According to r2SCAN+rVV10, the reaction Al(CO)* + 3 F* → Al vacancy + AlF3(CO)(g) at a top Al atom (originally bonded to 5 F) on α-phase AlF₃(112̄0) (surface unit cell of 1.39 nm²) (remark: not checked against measurements) has an energy change on desorption of the etch product of 4.41 eV.